compound, symmetry, theory, result
BiInS2, P21/m, HSE06, computed least direct gap 0.25 eV; computed band gap with spin-orbit coupling 0.00 eV
SnGeO4, P21/c, r2SCANh, computed least direct gap 2.99 eV; density 6.72 g/cm³; energy above competing phases 36 meV/atom